Task: estimate the r2SCAN meta-GGA result for CuMgNi₄ [F4̄3m, No. 216].
Answer: per-atom electron population of the occupied Ni(3d) states 8.9, occupied Ni 3d band centre relative to EF -1.93 eV, per-atom electron population of the occupied Cu(3d) states 9.8 and occupied Cu 3d band centre relative to EF -2.57 eV

Q: What does r2SCAN meta-GGA give for Cs₃O₄Pt [I4/mmm, No. 139]?
A: The magnetic moment per atom is 0.00 μ_B/atom.

Q: What does r2SCAN meta-GGA give for Ga₁₁LaPd [C2/m, No. 12]?
A: The zz component of the La electric-field-gradient tensor in its principal axis system is 7.56 ×10²¹ V/m², the (Vxx − Vyy)/Vzz at the La site is 0.45, the magnitude of the La quadrupole coupling constant is 37.7 MHz and the highest nuclear quadrupole resonance frequency of lanthanum is 7.90 MHz.

Task: estimate the HSE06 hybrid DFT result for CrI₆Mg₂ [C2/m, No. 12].
Answer: calculated energy band gap 2.35 eV

Task: estimate the r2SCAN+U shifted to the HSE06 gap result for Ni2Te3O8 [C2/c].
Answer: refractive index n (λ → ∞) 2.07, high-frequency dielectric constant ε∞ 4.27, index of refraction at 589 nm 2.13, zero-frequency electronic birefringence Δn(0) 0.128, birefringence value (Δn) at λ = 589 nm 0.145 and Abbe number 25

Task: estimate the r2SCAN meta-GGA result for CaAu2Al2 [P4/nmm].
Answer: Im ε_inter at ħω = 0.5 eV 101, Im ε_inter at ħω = 0.75 eV 77, Im ε_inter at ħω = 1 eV 40, Im ε_inter at ħω = 1.25 eV 23, Im ε_inter at ħω = 1.5 eV 20 and Im ε_inter at ħω = 2 eV 12

Task: estimate the r2SCAN meta-GGA result for F₁₂Ga₃K₂Tl [R3̄m, No. 166].
Answer: V/N 15.3 Å³ per atom

Q: What does r2SCAN meta-GGA give for IrRu₅W₂ [I4/mmm, No. 139]?
A: The unscreened free-carrier plasma energy ħω_p is 6.94 eV, the lowest plasmon frequency is 10.17 eV, the −ε1/ε2 at 633 nm is 0.11, the absorptance averaged over the solar spectrum in the opaque limit is 30 %, the daylight transmission at 10 nm thickness is 9 % and the width of the hyperbolic frequency range is 0.00 eV.

Task: estimate the r2SCAN meta-GGA result for Ni2In-type europium(II) hydride.
Answer: per-atom electron population of the occupied Eu(5d) states 1.5, occupied Eu 5d band centre relative to EF -4.38 eV, per-atom electron population of the occupied Eu(4f) states 6.9, occupied Eu 4f band centre relative to EF -0.60 eV, per-atom electron population of the occupied H(1s) states 1.1 and occupied H 1s band centre relative to EF -4.57 eV

Task: estimate the r2SCAN meta-GGA result for Mg6Zn2Ga [Immm].
Answer: R at λ = 450 nm 84 %, R at λ = 550 nm 83 %, R at λ = 633 nm 83 % and R at λ = 650 nm 83 %

Q: What does r2SCAN+rVV10 give for C₂₆H₁₆F₈P₂ [P1̄, No. 2]?
A: The V/N is 10.4 Å³ per atom.

Task: estimate the r2SCAN meta-GGA result for GaIn₂MgSn₂ [Ibam, No. 72].
Answer: density of states at the Fermi level 0.32 per eV per atom

Task: estimate the r2SCAN meta-GGA result for AlS₅Sr₂Zr [Cmc2₁, No. 36].
Answer: V/N 22.9 Å³ per atom

Task: estimate the r2SCAN meta-GGA result for Pd₂TiZn [Pmmn, No. 59].
Answer: volume-normalized absorption cross section of a small nanosphere in water (400–700 nm) 14 μm²/μm³ and volume-normalized absorption cross section of a small nanosphere in water (700–1350 nm) 4.6 μm²/μm³

Q: What does r2SCAN+rVV10 give for As₄Ba₂Sr [Fdd2, No. 43]?
A: The average Bader volume of Ba is 28.3 Å^3, the average Bader volume of Sr is 21.2 Å^3 and the average Bader volume of As is 35.5 Å^3.

Q: What does r2SCAN meta-GGA give for the 99Ru Mössbauer spectrum of Sc3Ru2Cd [P4/mmm]?
A: The chemical isomer shift of Ru relative to ruthenium metal is -0.06 mm/s, the Ru quadrupole coupling constant is 0.27 mm/s, the zz component of the Ru electric-field-gradient tensor in its principal axis system is 3.52 ×10²¹ V/m² and the (Vxx − Vyy)/Vzz at the Ru site is 0.00.